Simulation summary

Crystal & Symmetry & Case & Method & Remark & Result \\
\hline
MgAlON & Pca21 & - & HSE06 & - & net spin moment 0.00 μB/atom \\
As2TeSe2 & P21/c & - & r2SCAN+rVV10 & - & average volume per atom 27.6 Å³/atom \\
Ag$_{4}$Hg$_{3}$Se$_{9}$Sn$_{2}$ & P1, no. 1 & - & r2SCAN+rVV10 & - & E$_{b}$ (hydrogenic donor) 8.5 meV; a$_{B}$* of a hydrogen-like donor 54.3 Å; static permittivity ε$_{s}$ in the screened Coulomb potential of a point charge 15.7 \\
Nb$_{4}$O$_{13}$Tl$_{4}$ & Pmma, no. 51 & (100) facet & r2SCAN+rVV10 & - & surface formation energy 0.98 J/m^2 \\
CoMo$_{3}$Zr$_{2}$ & P6$_{3}$/mmc, no. 194 & (10$\bar{1}$0) facet & RPBE & - & ΔE$_{ads}$(CO) at the RPBE level -2.60 eV \\
Mg$_{3}$Pd$_{3}$Zn$_{2}$ & R3m, no. 160 & - & r2SCAN+rVV10 & - & formation energy -0.53 eV/atom \\
Ti3SnO8 & Cmmm & (100) surface, against: GaAs & band alignment (HSE06, as a correction to r2SCAN) & about 0.5 eV more on a face of like energy & E$_{v}$(GaAs) − E$_{v}$ at the HSE06 level 2.78 eV \\
InMg$_{2}$O$_{6}$Ta & R3, no. 146 & - & DD-r2SCANH with spin-orbit coupling & - & bandgap difference (lowest direct − fundamental, DD-r2SCANH) 0.15 eV \\
Ho3CBi & Pm-3m & - & r2SCAN+rVV10 & - & formation energy -0.72 eV/atom \\
defect chalcopyrite Ga$_{2}$Se$_{4}$Zn & - & - & r2SCAN+rVV10 & - & average volume per atom 23.7 Å³/atom \\
Be$_{31}$CoO$_{32}$ & Fmm2, no. 42 & - & r2SCAN0 & - & formation energy -2.96 eV/atom \\
Au$_{4}$Cr & I4/m, no. 87 & (110) facet & r2SCAN+rVV10 & - & surface formation energy 1.59 J/m^2 \\
ilmenite-type ZnTiO3 & R-3 & - & r2SCAN+rVV10 & - & average volume per atom 10.2 Å³/atom \\
Sr4GeSiS8 & Pmc21 & - & HSE06 & - & theoretical minimum direct band gap 3.44 eV \\
NbO$_{6}$RuSr$_{2}$ & I4/m, no. 87 & - & r2SCAN & - & formation energy -2.69 eV/atom \\
CoNbO$_{4}$ & I4$_{1}$md, no. 109 & - & HSE06 & - & theoretical minimum direct band gap 3.47 eV \\